First-principles data

- the gas-phase dissociative electron attachment e⁻ + MoO(OEt) → MoO + OEt⁻: CCSD(T)//ωB97X-D3(BJ) (remark: not checked against measurements; some of this molecule's thresholds have a large triples correction) thermochemical threshold Eth(0 K) 2.98 eV
- gaseous PtBr4, name: platinum tetrabromide: ωB97M-V without VV10//ωB97X-D3(BJ) (remark: a ground state's spin is unsure) μ_tot 0.01 D
- P21/c monoclinic phase of ZrO2 with In dopants at 12.5% of cation sites and charge-neutralizing O vacancies at 3.12% of sites, fully relaxed Zr28In4O62 supercell, one special quasi-random structure: HSE06 hybrid DFT (remark: not checked against measurements) pseudocubic lattice parameter, shortest axis 5.177 Å, intermediate-length cell edge in the pseudocubic setting 5.189 Å, longest cell edge in the pseudocubic setting 5.340 Å
- indium(III) phosphide [F-43m], Mg_In at the (111) intrinsic stacking fault, net charge -1, measured from its energy in the bulk on whichever side of the polar fault is lower in energy: r2SCAN (VASP) (remark: not checked against measurements; uncertain by about 0.005 eV from the potential step across the fault) E_seg (hexagonal stacking, 0.4 Å from the fault midplane toward the cation face) 0.012 eV, relative defect energy ΔE at a hexagonal (h) site 3.0 Å from the fault mid-plane towards the anion-polar face -0.002 eV, site energy at 3.9 Å from the fault center toward the cation face (cubic stacking) 0.029 eV, site energy at 10.7 Å from the fault center toward the cation face (cubic stacking) 0.032 eV
- amorphous InGaZnO4, In atom (with a share of the trapped electrons; neighbours O at 2.09, 2.12 and 2.19 Å; nearest metal Zn at 2.65 Å; 1.49 Å from the defect) at an O vacancy (charge 0; the missing O was bonded to 1 In and 3 Zn; nearest metals In at 1.5 Å, Zn at 2.0 Å, Zn at 2.1 Å, Zn at 2.2 Å and Ga at 3.9 Å): r2SCAN meta-GGA (remark: such values missed their lab check, which had only other elements; a learned potential made the glass) indium-115 quadrupolar coupling C_Q -229 MHz, quadrupole asymmetry parameter η 0.73
- Sc-substituted wurtzite GaN (41.7% cation-site substitution), stress-free, single Ga28Sc20N48 special quasirandom structure, collective polarization reversal through the hexagonal-BN-like intermediate: DFT (PBEsol) (remark: the same calculation in r2SCAN+rVV10 missed its lab check; real films switch at far lower fields) Ec,int from the path's maximum slope, forward direction 11.8 MV/cm, intrinsic coercive field from the maximum slope of the switching path, backward 11.8 MV/cm
- copper dialuminide [I4/mcm], unsupported Ø 0.62 nm nanowire with [110] axial orientation, made, 18-atom Al12Cu6 repeat unit, axial transport at 300 K: r2SCAN meta-GGA (remark: not checked against measurements; magnetic here, unlike the bulk, perhaps spuriously; another spin state competes) conductance in the ballistic limit 4.88 G₀, ballistic Landauer conductance per cross-sectional area G/A 1.24 ×10¹⁵ S/m², (G_bal/A)/(G_bal/A)_bulk 1.42, fraction of bulk conductivity at the same constant scattering time 1.29, G↑/(G↑ + G↓) in the ballistic limit (↑ = majority spin) 61 %
- Al7BN8 [Cm], La-for-B substitution, alloy with an ordered atomic arrangement: r2SCAN meta-GGA number of unpaired electrons in the +1 charge state 1, number of unpaired electrons in the 0 charge state 0.0
- (10-10)-oriented 180° domain wall in Al0.667Ca0.167Si0.167N with the wurtzite structure, IDB* zigzag inversion boundary, a single random decoration of 216 lattice sites: HSE06 on r2SCAN+rVV10 geometries (remark: not checked against measurements; a lower form on the path isn't counted) γDW 150 mJ/m², average domain wall migration barrier per unit area for a one-step advance of a flat wall 505 mJ/m²
- wurtzite-type AlN with boron substituted on 8.33% and gadolinium on 8.33% of the cation sites, fully relaxed Al40B4Gd4N48 supercell, one special quasi-random structure: DFT (PBEsol) (remark: the same calculation in r2SCAN+rVV10 missed its lab check) optical dielectric constant normal to the c-axis 5.09, high-frequency relative permittivity ε∞ along c 5.18
- 2×1-reconstructed Ge(001), otherwise Cl-terminated, reaction B2H6(g) → BH3* + BH3(g) (dissociative adsorption) at the two atoms of one dimer (bare Ge and bare Ge), slab model with a 2.56 nm² lateral cell: HSE06-D3(BJ)//r2SCAN+rVV10 with a ωB97M-V cluster correction (remark: not checked against measurements) binding energy before reaction (negative if bound) -0.57 eV, energy of reaction between isolated reactants and isolated products 0.63 eV
- Pd2Si [P-62m], H migration by the interstitial mechanism: PBEsol on rescaled r2SCAN geometries (remark: not checked against measurements) migration energy for three-dimensional diffusion excluding zero-point energy 0.52 eV, migration energy Em for three-dimensional diffusion including r2SCAN ZPE 0.52 eV
- carbon [Fd-3m], substitutional Nb, defect charge -1, spin moment 2 μB, concentration 1·10²⁰ cm⁻³, neglecting scattering by free electrons and holes: HSE06 (partly with r2SCAN force constants) + T-matrix and Boltzmann transport (remark: the same calculation in r2SCAN missed its lab check on dopants that give free carriers; leaves out scattering by the defect's spin or reorientation; from a small supercell, whose images affect the defect strongly) κ_lat at 300 K with the defects modeled as pure mass disorder 606 W/mK, phonon thermal conductivity at 300 K with defect-induced force-constant changes but no mass difference 713 W/mK
- hydroxylated α-Al2O3(0001), with 15.3 bridging OH per nm², Cl atom (bonded to B; accepting 2 H bonds from O; one of 3 alike) of intact adsorbed BCl3, coverage 0.73 per nm²: r2SCAN ΔSCF on r2SCAN+rVV10 geometries (remark: not checked against measurements; a bond of the surface opens) EB(Cl 2p3/2) − EB(Cl 2p3/2, Cl bonded to B in BCl3 gas) -3.34 eV, initial-state contribution to the chlorine 2p3/2 chemical shift from chlorine bonded to boron in BCl3 vapour -2.20 eV, final-state relaxation contribution to the Cl 2p3/2 chemical shift from chlorine bonded to boron in the free BCl3 molecule -1.14 eV
- a parallel bilayer of MoSi2N4 in AbBcBbA BcCaCcB stacking, sites lettered from the bottom, anions in capitals, in an applied vertical field D/ε0, positive upward, atoms held fixed, steps are vacuum above minus below, without the applied field's own drop: rev-vdW-DF2 (remark: not checked against measurements) ΔV at D/ε0 = 2 V/nm 3269.1 mV
- (11-20)-oriented 180° domain wall in Al0.917B0.083N with the wurtzite structure, (11-20) armchair IDB, one 240-site random-alloy cell: PBEsol on r2SCAN+rVV10 geometries (remark: not checked against measurements) γDW 304 mJ/m², average domain wall migration barrier per unit area for a one-step advance of a flat wall 252 mJ/m²
- gas-phase ion-pair dissociation e⁻ + MgBr(NH2) → Mg(NH2)⁺ + Br⁻ + e⁻: ωB97M-V//ωB97X-D3(BJ) (remark: not checked against measurements) thermochemical threshold Eth(0 K) 8.01 eV
- gaseous Si(nPr)(OMe), name: methoxo(propyl)silicon: ωB97M-V//ωB97X-D3(BJ) spin multiplicity of the ground state 1
- SiHCH3 adsorbed on Si-terminated tetragonal WSi2(112): optB88-vdW//rev-vdW-DF2 (remark: the same calculation in rev-vdW-DF2 missed its lab check) E_form (ref. CH4(g), SiH4(g), H2(g)) -0.45 eV
- β-Si3N4(0001) with 6.0 NH2 and 6.0 NH per nm², etch step (*N)2(*NH)Si(NH2) + HF(g) → (*N)2SiF(NH2)···*NH2 (HF adding across the Si-N back bond (to *NH), with a neighbouring group of the surface as the proton's relay), 1.50 nm² cell: HSE06-D3(BJ)//r2SCAN+rVV10 (remark: r2SCAN+rVV10 missed its lab check on barriers) activation energy Ea, referenced to the adsorbed state 1.42 eV, transition-state energy relative to the separated reactants 0.70 eV, Eb,rev 0.29 eV
- neutral Sr atom interacting with a neutral Pd atom in vacuum, lowest electronic state found, unrestricted calculation: scalar-relativistic r2SCAN ⟨S²⟩ value at R = 2.2 Å 0.00
- LiPd2Sn [Fm-3m]: r2SCAN meta-GGA (remark: not checked against measurements; the lattice has imaginary phonons at 295 K in one or more functionals) Sn-p fraction of the projected DOS at the Fermi energy 36 %
- gaseous BH2(SiH3), name: (silyl)borane: r2SCAN-D4//ωB97X-D3(BJ) (remark: not checked against measurements) vertical ionisation energy (VIE) 10.68 eV, AIE 9.34 eV, electron affinity (vertical) 0.79 eV, EA_ad 1.06 eV, vertical detachment energy of the anion 1.15 eV
- vacuum-separated HfO2 (111) slab containing 2 cation planes and constructed from the non-centrosymmetric orthorhombic structure (space group Pca2_1), polar axis ∥ c, double-sided H2O adsorption at 4 per 45 Å² per face: PBEsol on r2SCAN+rVV10 geometries (remark: not checked against measurements; includes the effect of the field from its faces' net charge) surface excess energy per unit area relative to the parent crystal and gaseous H2O at 0 K, averaged over both sides -0.363 J/m2, E − E_ref (ref.: bulk monoclinic P21/c with isolated H2O at 0 K) -194.2 meV per cation